Simulation summary

Task: estimate the DFT (r2SCAN) result for zircon-type ZrSiO<sub>4</sub> (temperature: 300).
Answer: κ<sub>L</sub> along c at 300 K (r2SCAN-BTE) 23.72 W/mK and r2SCAN-calculated κ<sub>ph</sub>/CLTE at T = 300 K 7.39 MW/m
When it is measured, the thermal conductivity is 4.05 W/(m K) (zircon, single crystal, along c, 311 K, natural mineral, high vacuum apparatus).

Task: estimate the r2SCAN+rVV10 result for Sc<sub>3</sub>Se<sub>4</sub> (Pm-3m).
Answer: G 53 GPa and Young modulus 132 GPa